First-principles data

Task: estimate the DFT (PBEsol) result for SnCu₂Ti (space group P4/mmm) (on the lattice of TiCu2Ge).
Answer: phonon resistivity ρph perpendicular to c at T = 300 K 15.49 μΩ cm, ρph(300 K) along c 22.59 μΩ cm, electron-phonon coupling strength λ 0.286 and electron mean free path λ (300 K) 7.481 nm

Task: estimate the r2SCAN meta-GGA result for Al₂ZrGe (space group I4/mmm).
Answer: phonon resistivity ρph perpendicular to c at T = 300 K 32.80 μΩ cm, ρph(300 K) along c 19.91 μΩ cm, electron-phonon coupling strength λ 0.510 and electron mean free path λ (300 K) 5.782 nm